Computed values

When the reaction CCTBA → C12H9Co2O6* + H* (by C-H scission; CCTBA = dicobalt hexacarbonyl tert-butylacetylene) at a full inhibitor layer of (dimethylamino)trimethylsilane (bound by SiMe3(NMe2) → SiC5H14N* + ½ H2; 1.9 per nm²), less one molecule per cell, on bare Ru(0001) surface (A = 1.57 nm² per cell) is calculated with rev-vdW-DF2//r2SCAN+rVV10 (remark: not checked against measurements), the reaction energy with the products still adsorbed, referenced to the separated reactants is -7.11 eV.

We ran transition-state theory on HSE06-D3(BJ)//r2SCAN+rVV10 on the reaction Ru(EtCp)2 → C14H17Ru* + H* (by C-H scission, and then H2O leaves to the gas; Ru(EtCp)2 = bis(ethylcyclopentadienyl)ruthenium) at a full inhibitor layer of 3-hexyne (bound by hexyne + H* → C6H11*; 2.7 per nm²), less one molecule per cell, on Mo native oxide, modeled as a-MoO3 with 4.1 OH/nm² (1.46 nm² supercell, gas pressure 10 Pa) (remark: not checked against measurements; from a constrained structure, not a true saddle; one patch of a glass that a learned potential made; with estimated vibrations) and found that its log10 of the site-normalized net reaction rate in s⁻¹ at 150 °C, with competing channels neglected is -7.0, its log10 of the site-normalized net reaction rate in s⁻¹ at 250 °C, with competing channels neglected is -5.8 and its log10 of the site-normalized net reaction rate in s⁻¹ at 350 °C, with competing channels neglected is -5.0.

We ran transition-state theory on HSE06-D3(BJ)//r2SCAN+rVV10 on (cyclopentadienyl)tris(dimethylamido)hafnium adsorbed on a full inhibitor layer of octylphosphonic acid (bound by OctPO3H2 + OH* → PC8H18O3* + H2O; 4.1 per nm²) on amorphous SiO2 with 4.1 OH per nm² (1.45 nm² cell) (remark: not checked against measurements; one patch of a glass that a learned potential made; the slab has a lower form; with estimated vibrations) and found that its log10 of the rate coefficient for molecular desorption in s⁻¹ at 150 °C is 12.3.

We ran transition-state theory on rev-vdW-DF2//r2SCAN+rVV10 on WCl5 adsorbed on bare Mo(110) surface (A = 1.12 nm² per cell) (remark: this method missed its lab check on desorption) and found that its Arrhenius activation energy Ea,des for desorption of the intact molecule, T = 250 °C is 5.55 eV, its log10 of the rate coefficient for molecular desorption in s⁻¹ at 150 °C is -48.1, its log10 of the rate coefficient for molecular desorption in s⁻¹ at 250 °C is -35.4, its log10 of the rate coefficient for molecular desorption in s⁻¹ at 350 °C is -26.9 and its log10 of the rate coefficient for molecular desorption in s⁻¹ at 450 °C is -20.7.

When the reaction Ru(acac)3 → Ru(acac)2* + acac* (Ru(acac)3 = tris(acetylacetonato)ruthenium) on clean c-TaN(100), distorted (1.54 nm² supercell, gas pressure 10 Pa) is calculated with transition-state theory on optB88-vdW//r2SCAN+rVV10 (remark: r2SCAN+rVV10 missed its lab check on sticking probabilities; a structure isn't fully relaxed; crowded by its periodic images; from a constrained structure, not a true saddle; its electronic state is in doubt; the adsorbed molecule has a nearly broken bond; the ideal slab's distortion is peculiar to this cell; with estimated vibrations), the log10 of the site-normalized net reaction rate in s⁻¹ at 150 °C, with competing channels neglected is 4.1, the log10 of the site-normalized net reaction rate in s⁻¹ at 250 °C, with competing channels neglected is 4.1, the log10 of the site-normalized net reaction rate in s⁻¹ at 350 °C, with competing channels neglected is 4.0 and the log10 of the site-normalized net reaction rate in s⁻¹ at 450 °C, with competing channels neglected is 4.0.

We ran rev-vdW-DF2//r2SCAN+rVV10 on the reaction SiMe2(C2H4CF3)(NMe2) → SiMe2(C2H4CF3)* + NMe2* (SiMe2(C2H4CF3)(NMe2) = (dimethylamino)dimethyl(3,3,3-trifluoropropyl)silane) on bare TiN(100) surface (A = 1.16 nm² per cell) (remark: r2SCAN+rVV10 missed its lab check on barriers) and found that its Ea from the adsorbed state is 1.22 eV and its transition-state energy relative to the separated reactants is 0.12 eV.

We ran transition-state theory on optB88-vdW//r2SCAN+rVV10 on tricarbonyl(trimethylenemethane)ruthenium adsorbed on fully H-covered 4H-SiC(0001) with one adatom on each top Si site (A = 0.98 nm² per cell) (remark: not checked against measurements; on the hexagonally stacked one of this polytype's two terraces) and found that its log10 of the rate coefficient for molecular desorption in s⁻¹ at 150 °C is 12.6.

We ran HSE06-D3(BJ)//r2SCAN+rVV10 on the reaction MoOCl4 → MoOCl3* + Cl* (opening one of the surface's Si-Si bonds) on hydrogen-terminated silicon (110) surface with one H atom on each topmost Si (A = 1.25 nm² per cell) (remark: r2SCAN+rVV10 missed its lab check on barriers; a higher saddle may lie on the way; a spin crossing wasn't calculated; an approximate top, which may be no true saddle; its electronic state is in doubt) and found that its transition-state energy relative to the separated reactants is 0.75 eV.

When the reaction [C4H9S]* + HfCl4 → Cl* + [C4H9S]HfCl3* at a full inhibitor layer of butanethiol (bound by BuSH + OH* → C4H9S* + H2O; 5.5 per nm²) on (0001)-oriented wurtzite ZnO with a hydroxyl-terminated surface carrying 5.6 bridged OH groups/nm² (A = 1.44 nm² per cell) is calculated with rev-vdW-DF2//r2SCAN+rVV10 (remark: not checked against measurements; in the adsorbed product the ligand only bridges to the surface; other bonds change too; the polar slab has an unscreened field), the reaction energy with the products still adsorbed, referenced to the separated reactants is 1.01 eV.

When MoO2Cl2 adsorbed on a full inhibitor layer of (dimethylamino)trimethylsilane (bound by SiMe3(NMe2) + H* → SiC3H9* + C2H7N; 3.1 per nm²), less one molecule per cell, on hydroxylated monoclinic HfO2(-111) surface with 2.3 terminal and 2.3 bridging OH groups per nm² (A = 1.31 nm² per cell) is calculated with transition-state theory on rev-vdW-DF2//r2SCAN+rVV10 (remark: not checked against measurements; the reference layer relaxed to a lower form; with estimated vibrations), the Arrhenius activation energy Ea,des for desorption of the intact molecule, T = 400 °C is 1.40 eV, the log10 of the rate coefficient for molecular desorption in s⁻¹ at 250 °C is 3.5, the log10 of the rate coefficient for molecular desorption in s⁻¹ at 400 °C is 6.6 and the log10 of the rate coefficient for molecular desorption in s⁻¹ at 550 °C is 8.5.

We ran transition-state theory on r2SCAN+rVV10 on the reaction SiCl4 → SiCl3* + Cl* on buckled-dimer p(2×2) phase of the clean (100) face of germanium (1.28 nm² supercell, gas pressure 10 Pa) (remark: this method missed its lab check on sticking probabilities; a lower path may exist) and found that its log10 of the site-normalized net reaction rate in s⁻¹ at 150 °C, with competing channels neglected is -0.7, its log10 of the site-normalized net reaction rate in s⁻¹ at 250 °C, with competing channels neglected is -0.5, its log10 of the site-normalized net reaction rate in s⁻¹ at 350 °C, with competing channels neglected is -0.3 and its log10 of the site-normalized net reaction rate in s⁻¹ at 450 °C, with competing channels neglected is -0.7.

When the reaction O-[C3H9Si]* + Hf(NMe2)4 → O-Hf(NMe2)3* + [C3H9Si]NMe2 (Hf(NMe2)4 = tetrakis(dimethylamido)hafnium) at a full inhibitor layer of (dimethylamino)trimethylsilane (bound by SiMe3(NMe2) + H* → SiC3H9* + C2H7N; 3.3 per nm²), less one molecule per cell, on Si0.5Ge0.5(100), with OH on each dimer's Si and H on its Ge, on alternate sides of the row (1.22 nm² cell, gas at 10 Pa) is calculated with transition-state theory on ωB97M-V//r2SCAN+rVV10 (remark: not checked against measurements; from a constrained structure, not a true saddle; one random arrangement of the alloy; with estimated vibrations), the decadic logarithm of the rate coefficient in s⁻¹ for reaction out of the adsorbed state at 250 °C is -13.4.

We ran transition-state theory on ωB97M-V//r2SCAN+rVV10 on the reaction Ru(chd)(CO)2* + H2 → Ru(chd)(CO)(H2)* + CO on hydroxylated monoclinic ZrO2(-111), with 4.5 bridging OH per nm², carrying the product of Ru(chd)(CO)3 → Ru(chd)(CO)2* + CO (1.33 nm² supercell, gas pressure 10 Pa) (remark: not checked against measurements) and found that its log10 of the site-normalized net reaction rate in s⁻¹ at 150 °C, with competing channels neglected is -9.2, its log10 of the site-normalized net reaction rate in s⁻¹ at 250 °C, with competing channels neglected is -6.6, its log10 of the site-normalized net reaction rate in s⁻¹ at 350 °C, with competing channels neglected is -4.9 and its log10 of the site-normalized net reaction rate in s⁻¹ at 450 °C, with competing channels neglected is -3.6.

We ran transition-state theory on optB88-vdW//r2SCAN+rVV10 on the reaction O-H* + MoOCl4 → O-MoOCl3* + HCl on hydroxylated rutile SnO2(110), with 4.7 terminal OH and 4.7 bridging OH per nm² (1.29 nm² supercell, gas pressure 10 Pa) (remark: not checked against measurements; a lower, reacted state exists; other bonds change too; sensitive to the slab's thickness) and found that its Arrhenius activation energy for desorption of the gaseous product at 250 °C is 0.43 eV and its log10[k_des(product) (s⁻¹)] at 250 °C is 10.5.

When the reaction [C6H6N]* + RuCpEt(CO)2 → Et* + [C6H6N]Ru(C5H5)(CO)2 (RuCpEt(CO)2 = dicarbonyl(cyclopentadienyl)(ethyl)ruthenium) at a full inhibitor layer of aniline (bound by aniline → C6H6N* + ½ H2; 5.4 per nm²), less one molecule per cell, on bare Cu(111) (1.48 nm² cell) is calculated with optB88-vdW//r2SCAN+rVV10 (remark: not checked against measurements; a lower path may exist; a surface atom is drawn up, over an unknown barrier; from a constrained structure, not a true saddle), the transition-state energy relative to the separated reactants is 3.11 eV and the Ea from the adsorbed state is 3.85 eV.

When the reaction SiMe3(NMe2) → C5H14NSi* + H* (by C-H scission, on the surface's metal atoms; SiMe3(NMe2) = (dimethylamino)trimethylsilane) on bare β-Mo2N(001) (A = 1.44 nm² per cell) is calculated with r2SCAN+rVV10 (remark: this method missed its lab check on barriers; r2SCAN+rVV10's magnetism here may be an artefact; the slab has a lower form), the Ea from the adsorbed state is 0.60 eV and the transition-state energy relative to the separated reactants is -1.04 eV.

When bis(cyclopentadienyl)ruthenium adsorbed on β-Si3N4(0001) with 6.0 Si-H/nm² and 6.0 NH/nm² (1.50 nm² supercell, gas pressure 10 Pa) is calculated with transition-state theory on ωB97M-V//r2SCAN+rVV10 (remark: not checked against measurements), the log10(equilibrium coverage) of the molecularly adsorbed species at 250 °C, as a fraction of sites and with reactions neglected is -6.3.

We ran transition-state theory on rev-vdW-DF2//r2SCAN+rVV10 on the reaction Hf(NMe2)4 → Hf(NMe2)3* + NMe2* (Hf(NMe2)4 = tetrakis(dimethylamido)hafnium) on bare RuO2(110) (1.18 nm² cell, gas at 10 Pa) (remark: this method missed its lab check on sticking probabilities; an upper limit; its electronic state is in doubt; no saddle was found; r2SCAN+rVV10's magnetism here may be an artefact) and found that its log10 of the site-normalized net reaction rate in s⁻¹ at 150 °C, with competing channels neglected is 4.1, its log10 of the site-normalized net reaction rate in s⁻¹ at 250 °C, with competing channels neglected is 4.1, its log10 of the site-normalized net reaction rate in s⁻¹ at 350 °C, with competing channels neglected is 4.0 and its log10 of the site-normalized net reaction rate in s⁻¹ at 450 °C, with competing channels neglected is 4.0.

When tetrakis(dimethylamido)hafnium adsorbed on a full inhibitor layer of butanethiol (bound by BuSH → C4H9S* + H*; 3.6 per nm²), less one molecule per cell, on bare CoSi2(111), ending in a Si-Co-Si trilayer (1.10 nm² cell, gas at 10 Pa) is calculated with transition-state theory on rev-vdW-DF2//r2SCAN+rVV10 (remark: not checked against measurements; with estimated vibrations), the log10(equilibrium coverage) of the molecularly adsorbed species at 250 °C, as a fraction of sites and with reactions neglected is -6.5.

We ran transition-state theory on optB88-vdW//r2SCAN+rVV10 on the reaction [C4H9S]* + Hf(OtBu)4 → OtBu* + [C4H9S]Hf(OtBu)3 (Hf(OtBu)4 = tetrakis(tert-butoxo)hafnium) at a full inhibitor layer of butanethiol (bound by BuSH → C4H9S* + ½ H2; 6.1 per nm²), less one molecule per cell, on bare W(110) surface (1.48 nm² supercell, gas pressure 10 Pa) (remark: not checked against measurements; from a constrained structure, not a true saddle; the final products' energy is unknown; the reference layer relaxed to a lower form; with estimated vibrations) and found that its log10 of the site-normalized net reaction rate in s⁻¹ at 150 °C, with competing channels neglected is -92.5, its log10 of the site-normalized net reaction rate in s⁻¹ at 250 °C, with competing channels neglected is -76.2 and its log10 of the site-normalized net reaction rate in s⁻¹ at 350 °C, with competing channels neglected is -65.1.

We ran transition-state theory on r2SCAN+rVV10 on the reaction O-H* + MoCl5 → O-MoCl4* + HCl at a full inhibitor layer of phenylphosphonic acid (bound by PhPO3H2 + OH* → PC6H6O3* + H2O; 3.6 per nm²), less one molecule per cell, on non-crystalline Al2O3 with 7.2 surface OH groups per square nanometer (1.11 nm² supercell, gas pressure 10 Pa) (remark: not checked against measurements; one patch of a glass that a learned potential made; the slab has a lower form; with estimated vibrations) and found that its log10 of the site-normalized net reaction rate in s⁻¹ at 250 °C, with competing channels neglected is -3.4, its log10 of the site-normalized net reaction rate in s⁻¹ at 400 °C, with competing channels neglected is -3.1 and its log10 of the site-normalized net reaction rate in s⁻¹ at 550 °C, with competing channels neglected is -2.9.

When the reaction O-H* + MoO2(acac)2 → O-MoO(OH)(acac)2* (MoO2(acac)2 = bis(acetylacetonato)dioxomolybdenum) on Cu2O(100) model of the Cu native oxide, with 5.6 bridging OH sites per nm² (A = 1.43 nm² per cell) is calculated with rev-vdW-DF2//r2SCAN+rVV10 (remark: r2SCAN+rVV10 missed its lab check on barriers; a higher saddle may lie on the way; an unconfirmed saddle; crowded by its periodic images), the Ea from the adsorbed state is 1.20 eV.

We ran rev-vdW-DF2//r2SCAN+rVV10 on the reaction Hf(NMe2)4 → C8H23HfN4* + H* (by C-H scission; Hf(NMe2)4 = tetrakis(dimethylamido)hafnium) at a full inhibitor layer of pyridine (bound by pyridine → C5H4N* + ½ H2; 4.2 per nm²) on bare Pt(111) surface (A = 1.67 nm² per cell) (remark: not checked against measurements; a product has no bond to the surface, and might desorb; the inhibitors move aside, over an unknown barrier) and found that its reaction energy with the products still adsorbed, referenced to the separated reactants is 1.03 eV.

We ran r2SCAN+rVV10 on bis(acetylacetonato)dicarbonylruthenium adsorbed on amorphous TiO2 with 4.1 OH per nm² (1.46 nm² cell) (remark: a lower, reacted state exists; one patch of a glass that a learned potential made) and found that its supercell dipole moment change due to adsorption, positive when the positive end points to the vacuum is 0.32 e Å, its zero-point correction to the adsorption energy, ΔE_ZPE is 0.06 eV and its harmonic adsorption entropy at 250 °C and 1 bar is -238 J/(mol K).

We ran transition-state theory on rev-vdW-DF2//r2SCAN+rVV10 (no better than guessing on published processes) on the initial uptake of bis(cyclopentadienyl)ruthenium with no inhibitor on bare Ru(0001) versus β-Si3N4(0001) with 6.0 Cl and 6.0 NH per nm² (precursor at 10 Pa) (remark: this method missed its lab check on sticking probabilities; first steps on ideal surfaces, not a film's selectivity; this approach missed its lab check on selectivity; uptake on Ru(0001) may be too high; uptake on chlorinated Si3N4 may be too high) and found that its uptake rate ratio, Ru(0001) versus chlorinated Si3N4 (log10), at 150 °C is 54.5, its uptake rate ratio, Ru(0001) versus chlorinated Si3N4 (log10), at 250 °C is 44.8 and its uptake rate ratio, Ru(0001) versus chlorinated Si3N4 (log10), at 350 °C is 38.1.

When bis(ethylcyclopentadienyl)ruthenium adsorbed on a full inhibitor layer of butanal (bound by butanal → C4H7O* + ½ H2; 6.1 per nm²), less one molecule per cell, on bare Co(0001) surface (A = 1.47 nm² per cell) is calculated with transition-state theory on r2SCAN+rVV10 (remark: not checked against measurements; the reference layer relaxed to a lower form; with estimated vibrations), the log10 of the rate coefficient for molecular desorption in s⁻¹ at 150 °C is 12.7.